Simulation summary

PBEsol run on Ag2CuIn (space group Pmm2) finished: formation energy = 0.03 eV atom⁻¹